| compound | symmetry | method | result |
|---|---|---|---|
| intermetallic IrPt2Zn6 | C2/m | r²SCAN | elastic constant C44 70.2 GPa; elastic constant C55 45.5 GPa; elastic constant C66 84.8 GPa; elastic constant C15 28.0 GPa; elastic constant C25 -11.5 GPa; elastic constant C35 -8.5 GPa |
| InTe | C2/m | r²SCAN+rVV10 | elastic constant C46 -11.9 GPa |
| C12H16K2N12O16Zn | C2/m | r²SCAN+rVV10 | elastic constant C11 99.8 GPa; elastic constant C12 38.8 GPa; elastic constant C13 8.9 GPa; elastic constant C22 97.0 GPa; elastic constant C23 14.6 GPa; elastic constant C33 33.1 GPa |
| calcium magnesium cobalt oxide CaMg14CoO16 | P4/mmm | r²SCAN+U | elastic constant C11 302 GPa; elastic constant C12 95.3 GPa; elastic constant C13 93.1 GPa; elastic constant C33 295 GPa; elastic constant C44 139 GPa; elastic constant C66 141 GPa |
| tantalum ruthenium arsenide TaRuAs | Pnma | r²SCAN | elastic constant C11 351 GPa; elastic constant C12 216 GPa; elastic constant C13 169 GPa; elastic constant C22 325 GPa; elastic constant C23 198 GPa; elastic constant C33 425 GPa |
| magnesium hafnium carbide MgHf2C | P63/mmc | r²SCAN | elastic constant C11 247 GPa; elastic constant C12 72.5 GPa; elastic constant C13 33.3 GPa; elastic constant C33 192 GPa; elastic constant C44 24.2 GPa |
| intermetallic Pd2CuIn | I4/mmm | r²SCAN | elastic constant C11 199 GPa; elastic constant C12 126 GPa; elastic constant C13 137 GPa; elastic constant C33 191 GPa; elastic constant C44 74.8 GPa; elastic constant C66 67.7 GPa |
| MgCuAuAl | F-43m | r²SCAN | elastic constant C11 129 GPa; elastic constant C12 104 GPa; elastic constant C44 71.1 GPa |